- ordered Cd0.75Zn0.25S (space group P-43m, No. 215), S on the Cd site: HSE06 (+1/0) donor level above the valence band 0.80 eV, donor ionization energy (+1/0) 1.53 eV, acceptor ionization energy (0/−1) 1.88 eV, (0/−1) acceptor level below the conduction band 0.45 eV, (−1/−2) double acceptor level above the valence band 1.91 eV, (−1/−2) double acceptor level below the conduction band 0.42 eV
- MnGa12 (space group Im-3m), (110) surface, ending in 4 Ga over MnGa2: r2SCAN electron work function 4.18 eV
- Bi2CuSbO6 (space group P21/c), N on O's site, site 4e at 0.36 0.05 0.23, in the growth that favours it most: r²SCAN with HSE06 band edges (remark: further charges may be stable) defect formation energy with E_F halfway between the VBM and CBM 2.30 eV
- wurtzite indium arsenide(21-30) slab, InAs termination above InAs, from the bulk band edges: r²SCAN+rVV10 ionization potential (IP) 5.03 eV; vs lab value: InAs (F-43m): ionisation energy 5.3 eV (photoemission threshold)
- TlBaVO4(101) slab (space group Pnma, No. 62), 2 O termination above Tl: r2SCAN Δz of surface O (positive away from the slab center) -0.09 angstrom
- wurtz-kesterite Ag2ZnSiS4, H in an interstitial position: HSE06 (+1/−1) transition level above the valence band 1.95 eV, (+1/−1) transition level below the conduction band 1.00 eV
- Laves phase U2Fe3Ge (space group P63/mmc), (10-11) surface, ending in half a plane of U over 2 Fe: r2SCAN electron work function 3.77 eV
- PtO2N2 (space group R-3m, No. 166), Cl substituting for O, assuming phase equilibrium with the bulk decomposition products: r²SCAN+rVV10 with HSE06 band edges (remark: further charges may be stable) charge-state +1 formation energy (E_F at the VB maximum) 0.36 eV, charge-state 0 formation energy (E_F at the VB maximum) 1.99 eV